First-principles data

Formula; Symmetry; Theory; Product of shear modulus and interatomic spacing divided by the surface energy in the random phase approximation
HfTaSi; I4/mmm, no. 139; derived from r2SCAN, and from the RPA on the lowest face (on RPBE's orbitals, with r2SCAN's relaxation); 8.6